Calculated properties

According to r2SCAN+rVV10, CsMnFeTe3 in C2221 has a formation energy of -0.6 eV per atom.
According to PBE, Cs3ScF6 in Fm-3m has a formation energy of -3.3 eV per atom.
According to r2SCAN+rVV10, RbKIF₂ in I4/mmm, #139 has a formation energy of -2.3 eV per atom.
According to r2SCAN, Mg5Tl in Cm has a formation energy of 0.0 eV per atom.
At the PBE level, Cs₂Cu₂ZrTe₄ in P4₂/mcm, #132 shows a formation energy of -0.8 eV per atom.
According to r2SCAN, CsCl-type EuTe has a formation energy of -1.7 eV per atom. Experimentally, EuTe (rock-salt, Fm-3m) has a formation enthalpy of -2.021 eV/atom (298 K).
At the r2SCAN+rVV10 level, HgPt₂I₆ in P1̄, #2 (ISPIN = 1) shows a formation energy of -0.2 eV per atom.
According to r2SCAN+U, RbPdCrF₆ in Amm2, #38 has a formation energy of -2.5 eV per atom.